crystal	space group	case	theory	remark	relative energy taking the P2/m atomic ordering with 67% unlike-species pairs as zero [meV per atom]
PtSeS	P2/m, monoclinic	P2/m order with 58% unlike pairs	rev-vdW-DF2	-	1.988
Pt$_2$Cu$_3$Au$_3$	Pm, monoclinic	Pm order with 33% unlike pairs	LDA	doubtful: it includes the strain energy of another functional's geometry	53.34